First-principles data

| formula | space group | method | density of states within about 0.2 eV of the Fermi energy [states/eV per atom] |
|---|---|---|---|
| WC-type tantalum nitride | - | WC | 0.036 |
| Li₂GaPTe | P4/mmm, No. 123 | PBE | 0.262 |